Simulation summary

When the (010) surface of SrH2PbO2Br2 (Cm) (8.1 Å film) is calculated with HSE06 hybrid DFT, the computed smallest valence-to-conduction band gap at the same k-point is 4.374 eV.